First-principles data

With SevenNet-0 (machine-learned potential), we obtain for Nb₃MoCo₈ (space group #115) (under 3 GPa pressure) a V/N of 12.5 Å^3/atom.